Mo3Si on Ge(110) was studied in r2SCAN with HSE06 band edges, where its n-type Schottky barrier equals 0.457 eV and its p-type Schottky barrier equals 0.196 eV. cubic VFe2Si [Fm-3m, cubic] was studied in r2SCAN meta-GGA, where its shear modulus of elasticity equals 131 GPa and its modulus of elasticity equals 325 GPa. Ga2AsP(112) [zincblende (110)] with a WSe2(0001) overlayer was studied in r2SCAN+rVV10, where its ideal work of separation equals 0.266 J/m², its minimum distance across the interface d_min equals 3.51 Å and its dipole potential step across the interface equals -0.0503 eV. Within r2SCAN+rVV10 with HSE06 band edges, KCl(100) on WSe2(0001) is found to have a VBO (KCl relative to WSe2) of -2.20 eV and a CBO (KCl relative to WSe2) of 2.98 eV. Within r2SCAN+rVV10, Pnma InSbS3(001) on P212121 BaGeO3(001) is found to have an ideal work of separation of 0.345 J/m², a minimum distance across the interface d_min of 2.14 Å and a dipole potential step across the interface of 1.38 eV. Fm-3m GeTe(110) on P21/m HfS3(001) was studied in r2SCAN+rVV10, where its ideal work of separation equals 0.278 J/m², its minimum distance across the interface d_min equals 3.53 Å and its dipole potential step across the interface equals -0.124 eV. Within r2SCAN+rVV10 with HSE06 band edges, CaH2(100) on SrNiF6(10-10) is found to have a VBO (CaH2 relative to SrNiF6) of 3.10 eV and a CBO (CaH2 relative to SrNiF6) of 3.39 eV. Nb5Si3(100) with an Al(100) overlayer, coincidence cell 2 was studied in r2SCAN+rVV10, where its ideal work of separation equals 3.47 J/m², its minimum distance across the interface d_min equals 2.52 Å and its contact potential difference Φ(Al) − Φ(Nb5Si3) equals 0.304 eV. a Hf2Si/Si(110) Schottky contact was studied in r2SCAN meta-GGA, where its energy per unit interface area equals 1.07 J/m². GeBi2Te4 on In2Se3-tet was studied in HSE06 with r2SCAN's spin-orbit shift, where its calculated band gap of In2Se3-tet equals 1.50 eV. Within r2SCAN+rVV10 with HSE06 band edges, a Zr(10-11) contact to KN3(001) (remark: this method failed a lab check: a barrier's change between two metals on one substrate) is found to have an n-type Schottky barrier of 2.29 eV and a p-type Schottky barrier of 3.23 eV. Cu(100) with a HfH2(101) overlayer, coincidence cell 4 was studied in r2SCAN+rVV10, where its ideal work of separation equals 2.67 J/m², its minimum distance across the interface d_min equals 1.75 Å and its contact potential difference Φ(HfH2) − Φ(Cu) equals -0.945 eV. Within r2SCAN+rVV10 with HSE06 band edges, a Pt(110) contact to La4O4Se3(100) (remark: this method failed a lab check: a barrier's change between two metals on one substrate) is found to have an n-type Schottky barrier of 0.695 eV and a p-type Schottky barrier of 1.53 eV. Fm-3m CaF2(110) on F-43m SiC(110) was studied in r2SCAN+rVV10, where its ideal work of separation equals 1.17 J/m², its minimum distance across the interface d_min equals 1.70 Å and its dipole potential step across the interface equals -3.17 eV. 1L-SnSe/1L-PtTeS was studied in r2SCAN+rVV10 with HSE06 band edges (remark: unreliable, as it has next to no gap), where its CBO (SnSe relative to PtTeS) equals 1.25 eV. Within r2SCAN meta-GGA, orthorhombic PbFe2Sc6 [Immm, orthorhombic] is found to have a heat of formation of -0.18 eV per atom. Within r2SCAN+rVV10, Pnma NdRhO3(011) on Pnma LaBO3(011) is found to have an ideal work of separation of 2.17 J/m², a minimum distance across the interface d_min of 2.05 Å and a dipole potential step across the interface of 1.39 eV. Within r2SCAN+rVV10, Y2SiO5(10-1) with a W2C(101) overlayer is found to have a minimum distance across the interface d_min of 1.97 Å and a dipole potential step across the interface of 1.61 eV. monolayer PdSe2 on TiTe2 was studied in r2SCAN+rVV10, where its unrelaxed interfacial cleavage energy equals 0.277 J/m², its out-of-plane spacing between the 2D layer and the electrode equals 3.30 Å, its contact work function equals 5.01 eV and its vacuum level shift on adding the 2D layer equals 0.0124 eV. a Cd0.3125Mg0.6875S0.1875Te0.8125/Hg0.375Mg0.625S0.4375Te0.5625 heterostructure, (001) orientation, at the in-plane lattice constant of MgSe0.5625Te0.4375 was studied in HSE06 with spin–orbit coupling, where its CBO (Hg0.375Mg0.625S0.4375Te0.5625 relative to Cd0.3125Mg0.6875S0.1875Te0.8125) equals -0.730 eV, its VBO (Cd0.3125Mg0.6875S0.1875Te0.8125 relative to Hg0.375Mg0.625S0.4375Te0.5625) equals 0.0726 eV, its calculated band gap of Cd0.3125Mg0.6875S0.1875Te0.8125 equals 2.19 eV and its calculated band gap of Hg0.375Mg0.625S0.4375Te0.5625 equals 1.54 eV. K2Se3(110) on Cs2TeCl6(111) was studied in r2SCAN+rVV10 with HSE06 band edges, where its VBO (K2Se3 relative to Cs2TeCl6) equals 2.23 eV and its CBO (K2Se3 relative to Cs2TeCl6) equals 0.529 eV. The (110) surface of L12 AlCu3 [Pm-3m, cubic] was studied in r2SCAN meta-GGA, where its surface energy equals 1.73 J/m². an In(101) contact to 1L MoSSe (Se side down) was studied in r2SCAN+rVV10, where its unrelaxed interfacial cleavage energy equals 0.434 J/m², its out-of-plane spacing between the 2D layer and the electrode equals 3.23 Å, its contact work function equals 3.88 eV and its vacuum level shift on adding the 2D layer equals 1.04 eV. Within r2SCAN+rVV10, CaF2(111) with a tetragonal YSi2(001) overlayer is found to have a minimum distance across the interface d_min of 2.27 Å and a dipole potential step across the interface of 1.10 eV. Within DFT (PBEsol), the (102) surface of tetragonal BiCuOTe (bismuth copper oxytelluride) [P4/nmm, tetragonal] is found to have a surface energy of 0.36 J/m². Y2CuAl3 [Cm] was studied in r2SCAN meta-GGA, where its maximum local moment m_max equals 0.10 μ_B, its magnetic polarization J equals 0.05 T, its abs((N_↑ − N_↓)/(N_↑ + N_↓)) at EF equals 35 % and its energy by which FM order is favored over the best competing order equals 6 meV per magnetic atom. Within HSE06 with spin–orbit coupling, In0.9375Ga0.0625As/InAs0.3125P0.6875 on InP0.9375Sb0.0625(001) is found to have a CBO (InAs0.3125P0.6875 relative to In0.9375Ga0.0625As) of 0.320 eV, a VBO (In0.9375Ga0.0625As relative to InAs0.3125P0.6875) of 0.351 eV, a calculated band gap of In0.9375Ga0.0625As of 0.342 eV and a calculated band gap of InAs0.3125P0.6875 of 1.01 eV. InSb(110) with a V2O5(001) overlayer was studied in r2SCAN+rVV10, where its ideal work of separation equals 0.726 J/m², its minimum distance across the interface d_min equals 2.07 Å and its dipole potential step across the interface equals 2.59 eV. Within r2SCAN meta-GGA, an Ag/ZnTe(001) Schottky contact is found to have an energy per unit interface area of 0.596 J/m². Within a dielectric-dependent hybrid with spin–orbit coupling, a β-(InxGa1−x)2O3 (x = 0.125)/β-AlGaO3 heterostructure, (−201) orientation, at the in-plane lattice constant of β-Ga2O3 (remark: this method failed a lab check: barrier for holes) is found to have a VBO (β-In0.25Ga1.75O3 relative to β-AlGaO3) of 0.298 eV. MoSTe on PtSeTe was studied in r2SCAN+rVV10, where its interfacial binding energy (Eb) equals 15.7 meV/Å^2, its d_interlayer equals 3.90 Å and its interlayer dipole step equals -0.112 eV. an amorphous SiO2–HfO2 dielectric stack incorporating a layer of Sc–Ti–O with cation fractions of 50% Sc and 50% Ti was studied in r2SCAN meta-GGA (remark: a learned potential made the glass), where its Vt shift equals -0.003 V, its additional thickness equals 2.26 Å and its energy relative to the crystalline oxide, normalised per cation equals 0.189 eV.